Computed values

Formula	Space group	Method	Largest atomic moment [μB]	Magnetisation [T]	Size of the spin polarisation at Fermi level [%]	Lead of parallel spins over the best other order [meV per magnetic atom]
titanium ruthenium germanide Ti8Ru13Ge7	P-1	r²SCAN	1.09	0.00	0.00	-7